We ran revPBE on the ordered Cs0.5Rb0.5I (11-20) surface (R-3m) (slab thickness = 10.8 Å) and found that its ionization potential is 4.75 eV.
When ordered RbTa0.5Nb0.5O3 (I4mm) is calculated with optB86b-vdW (remark: doubtful: it includes the strain energy of another functional's geometry), the formation enthalpy is -2.75 eV per atom.
When a bromine substitutional on sulfur (site 2 of 7) in ordered WS1.75Te0.25 (P3m1) (substitution level 1/21) is calculated with DFT-LDA (remark: doubtful: it includes the strain energy of another functional's geometry), the substitution energy is 1.85 eV.
When the γ-TiAl (101) surface (slab thickness = 4.6 Å) is calculated with DFT (PBEsol), the near-Fermi-level density of states (DOS, window half-width ≈ 0.2 eV) is 1.591 states/eV per atom.
We ran r2SCAN+D3(BJ) on B1 GeC and found that its near-Fermi-level density of states (DOS, window half-width ≈ 0.2 eV) is 0.396 states/eV per atom and its average Fermi velocity is 7.155 10⁵ m/s.
When In3Ga2P2As3 (R3m) is calculated with DFT (PBEsol), the cell volume per atom is 24.9 Å³ per atom.
When the ordered HgSe0.8Te0.2 (100) surface (I-4m2) (slab thickness = 4.4 Å) is calculated with DFT (PBEsol), the mean nearest-neighbour distance is 2.602 Å, the slab thickness d between the centres of the outermost atoms is 3.115 Å and the shortest interatomic distance is 2.575 Å.
When a 2D form of berndtite (SnS2) (P-3m1) (2-layer-thick film) is calculated with PBE+D3, the cleavage energy Ecl is 0.29 J m-2.
When the RuIr (11-20) surface (R-3m) (slab thickness = 6.7 Å) is calculated with DFT (PBEsol), the mean nearest-neighbour distance is 2.567 Å, the slab thickness d between the centres of the outermost atoms is 5.104 Å and the shortest interatomic distance is 2.547 Å.
When a (110) slab of hafnon (HfSiO4) (slab thickness = 9.3 Å) is calculated with DFT (PBEsol), the ionization potential is 7.91 eV.
We ran DFT (PBEsol) on a neutral gallium-on-aluminum antisite in ordered Ga0.8Al0.2As (R3m) (40-atom supercell, referenced to the pure elements) (remark: doubtful) and found that its ΔEf is 0.25 eV.
We ran DFT (PBE) on Al5InP4As2 (Cm) and found that its harmonic average of the effective mass of holes over crystal directions is 0.347 m_0 and its ΔH_mix relative to In3P2As (Cm) and Al3P2As (Cm) is 16.42 meV/atom.
We ran PBE+D3 on Na2Li4InSb (R-3m) and found that its near-Fermi-level density of states (DOS, window half-width ≈ 0.4 eV) is 0.322 states/eV per atom.
We ran PBE+D3(BJ) on Br substituting for Te (3-fold site) in rhombohedral Sb2Te3 (R-3m) (1 in 21) and found that its lattice constant a is 4.305 Å, its unit cell dimension c is 29.74 Å, its avg. dopant–NN distance (3 neighbors) is 3.085 Å and its relative change in volume per atom is 0.074 %.
When the BaSrBiCl (110) surface (P4/mmm) (slab thickness = 13.2 Å) is calculated with DFT (PBE) (remark: doubtful: it includes the strain energy of another functional's geometry), the surface energy per unit area is 0.19 J m-2.
We ran SevenNet-l3i5 (machine-learned potential) on a silicon substitutional on phosphorus in cristobalite-type BPO4 (substitution level 1/5) and found that its substitution energy is 0.76 eV.
When the C54 TiGe2 (010) surface (slab thickness = 4.3 Å) is calculated with DFT (PBEsol), the vacuum work function is 4.67 eV.
We ran DFT (PBEsol) on a neutral Ti vacancy in a sheet of HfTiTe4 (36-atom cell, from the pure elements) (remark: doubtful) and found that its ΔEf is 3.96 eV.
We ran SevenNet-l3i5+D3(BJ) (machine-learned potential) on a neutral O vacancy (site 8 of 8) in ZrTi3O8 (P1) (24-atom cell, from the pure elements) and found that its ΔEf is 5.33 eV.
We ran PBE+D3(BJ) on the (11-20) surface of Li2AlGa2As (P3m1) (8.5 Å film) and found that its vacuum work function is 3.84 eV.
We ran RPBE on PtGe2 (Pnnm) (remark: doubtful: it includes the strain energy of another functional's geometry) and found that its formation enthalpy is -0.21 eV per atom.
When the Co2PBr (11-20) surface (P-6m2) (slab thickness = 8.1 Å) is calculated with PET-OMat-S (machine-learned potential), the surface energy per unit area is 0.59 J m-2.
When neutral interstitial tellurium in PtTe (R-3m) (+1% biaxial strain in the (0001) plane, 28-atom supercell) is calculated with DFT (PBEsol), the near-Fermi-level density of states (DOS, window half-width ≈ 0.4 eV) is 0.449 states/eV per atom.
When Zr4TaNbW2C8 (P-1) is calculated with DFT-LDA (remark: doubtful: it includes the strain energy of another functional's geometry), the ΔH_mix relative to Zr2NbWC4 (C2/m) and Zr2TaWC4 (C2/m) is -0.130 meV/atom.